Simulation summary

[HSE06 + spin-orbit coupling] BaSi2 (P4332), electrons: Seebeck coefficient at 300 K (doping 1e+18 per cm³) = -590 μV/K, Seebeck coefficient at 300 K (doping 1e+19 per cm³) = -398 μV/K, Seebeck coefficient at 300 K (doping 1e+20 per cm³) = -208 μV/K, Seebeck coefficient at 300 K (doping 1e+21 per cm³) = -63 μV/K
[r2SCAN + spin-orbit coupling] orthorhombic PbPdO2 (Imma), electrons (remark: The undoped crystal's own electrons and holes change the coefficient by 10 μV/K or more up to 10²⁰ per cm³ at 300 K, up to 10²⁰ at 600 K and up to 10²⁰ at 900 K, and the second set's often at heavier doping and lower temperature too. Those values, of which some even have their sign reversed, hang on the overlap, and on giving electrons and holes the same relaxation time. r2SCAN can close a real gap. HSE06 gives these bands a gap of 0.94 eV): Seebeck coefficient at 300 K (doping 1e+18 per cm³) = 29 μV/K, Seebeck coefficient at 300 K (doping 1e+19 per cm³) = -19 μV/K, Seebeck coefficient at 300 K (doping 1e+20 per cm³) = -126 μV/K, Seebeck coefficient at 300 K (doping 1e+21 per cm³) = -60 μV/K
[HSE06 + spin-orbit coupling] monoclinic Ca(NH2)2 (P2_1/c), electrons: Seebeck coefficient at 300 K (doping 1e+18 per cm³) = -396 μV/K, Seebeck coefficient at 300 K (doping 1e+19 per cm³) = -206 μV/K, Seebeck coefficient at 300 K (doping 1e+20 per cm³) = -66 μV/K
[r2SCAN + spin-orbit coupling] α-AlF3 (R-3c), holes (remark: The holes are so heavy that they may hop rather than move in bands, which the calculation assumes): Seebeck coefficient at 300 K (doping 1e+18 per cm³) = 810 μV/K, Seebeck coefficient at 300 K (doping 1e+19 per cm³) = 612 μV/K, Seebeck coefficient at 300 K (doping 1e+20 per cm³) = 416 μV/K, Seebeck coefficient at 300 K (doping 1e+21 per cm³) = 232 μV/K
[HSE06 + spin-orbit coupling] hexagonal Na2OsO4 (P-62m), electrons (remark: The electrons are so heavy that they may hop rather than move in bands, which the calculation assumes): Seebeck coefficient at 300 K (doping 1e+18 per cm³) = -777 μV/K, Seebeck coefficient at 300 K (doping 1e+19 per cm³) = -578 μV/K, Seebeck coefficient at 300 K (doping 1e+20 per cm³) = -380 μV/K, Seebeck coefficient at 300 K (doping 1e+21 per cm³) = -182 μV/K
[r2SCAN + spin-orbit coupling] AlNbO4 (P2/c), electrons: Seebeck coefficient at 300 K (doping 1e+18 per cm³) = -623 μV/K, Seebeck coefficient at 300 K (doping 1e+19 per cm³) = -426 μV/K, Seebeck coefficient at 300 K (doping 1e+20 per cm³) = -238 μV/K, Seebeck coefficient at 300 K (doping 1e+21 per cm³) = -108 μV/K
[r2SCAN + spin-orbit coupling] monoclinic SrCa4O5 (C2/m), holes: Seebeck coefficient at 300 K (doping 1e+18 per cm³) = 653 μV/K, Seebeck coefficient at 300 K (doping 1e+19 per cm³) = 456 μV/K, Seebeck coefficient at 300 K (doping 1e+20 per cm³) = 267 μV/K, Seebeck coefficient at 300 K (doping 1e+21 per cm³) = 110 μV/K
[r2SCAN + spin-orbit coupling] monoclinic SrO2 (C2/c), electrons: Seebeck coefficient at 300 K (doping 1e+18 per cm³) = -581 μV/K, Seebeck coefficient at 300 K (doping 1e+19 per cm³) = -383 μV/K, Seebeck coefficient at 300 K (doping 1e+20 per cm³) = -190 μV/K, Seebeck coefficient at 300 K (doping 1e+21 per cm³) = -53 μV/K
[r2SCAN + spin-orbit coupling] cubic Rb3OBr (Pm-3m), holes (remark: The undoped crystal's own electrons and holes change the coefficient by 10 μV/K or more up to 10¹⁸ per cm³ at 600 K and up to 10¹⁹ at 900 K, and the second set's often at heavier doping and lower temperature too. Those values, of which some even have their sign reversed, hang on the gap, and on giving electrons and holes the same relaxation time. r2SCAN usually makes a gap too narrow. HSE06 gives these bands a gap of 1.61 eV): Seebeck coefficient at 300 K (doping 1e+18 per cm³) = 720 μV/K, Seebeck coefficient at 300 K (doping 1e+19 per cm³) = 522 μV/K, Seebeck coefficient at 300 K (doping 1e+20 per cm³) = 328 μV/K, Seebeck coefficient at 300 K (doping 1e+21 per cm³) = 157 μV/K
[HSE06 + spin-orbit coupling] hexagonal Mg3BN3, holes: Seebeck coefficient at 300 K (doping 1e+18 per cm³) = 716 μV/K, Seebeck coefficient at 300 K (doping 1e+19 per cm³) = 517 μV/K, Seebeck coefficient at 300 K (doping 1e+20 per cm³) = 319 μV/K, Seebeck coefficient at 300 K (doping 1e+21 per cm³) = 124 μV/K
[r2SCAN + spin-orbit coupling] monoclinic Ba3Mg2Sb4 (C2/m), electrons (remark: The undoped crystal's own electrons and holes change the coefficient by 10 μV/K or more up to 10²⁰ per cm³ at 300 K, up to 10²⁰ at 600 K and up to 10²⁰ at 900 K, and the second set's often at heavier doping and lower temperature too. Those values hang on the overlap, and on giving electrons and holes the same relaxation time. r2SCAN can close a real gap. HSE06 gives these bands no gap): Seebeck coefficient at 300 K (doping 1e+18 per cm³) = -16 μV/K, Seebeck coefficient at 300 K (doping 1e+19 per cm³) = -20 μV/K, Seebeck coefficient at 300 K (doping 1e+20 per cm³) = -51 μV/K, Seebeck coefficient at 300 K (doping 1e+21 per cm³) = -11 μV/K
[r2SCAN + spin-orbit coupling] orthorhombic Bi3ScO7 (C222_1), electrons (remark: The undoped crystal's own electrons and holes change the coefficient by 10 μV/K or more up to 10²⁰ per cm³ at 300 K, up to 10²¹ at 600 K and up to 10²¹ at 900 K, and the second set's often at heavier doping and lower temperature too. Those values hang on the overlap, and on giving electrons and holes the same relaxation time. r2SCAN can close a real gap. HSE06 gives these bands a gap of 0.12 eV): Seebeck coefficient at 300 K (doping 1e+18 per cm³) = -71 μV/K, Seebeck coefficient at 300 K (doping 1e+19 per cm³) = -74 μV/K, Seebeck coefficient at 300 K (doping 1e+20 per cm³) = -92 μV/K, Seebeck coefficient at 300 K (doping 1e+21 per cm³) = -37 μV/K